Computed values

Mg3Co2O6 (C2/m, no. 12) / r²SCAN+U / density: 4.73 g/cm³